DFT results

formula; space group; case; method; result
rhombohedral Ge2Bi2S2Te3; R3m; -0.8% biaxial strain in the (0001) plane; LDA; calculated lowest direct band-gap energy E_dir 0.722 eV
monoclinic Mg4HgS2Te3; Cm; -; LAK; calculated lowest direct band-gap energy E_dir 1.923 eV
Ga6AlN3As4; Imm2; +2.25% shear strain between [010] and [001]; HSE06; calculated lowest direct band-gap energy E_dir 0.418 eV
K4NaLiB2P4; Cm; -; HSE06; "calculated lowest direct band-gap energy E_dir 2.648 eV; median energy of optical excitations 5.067 eV"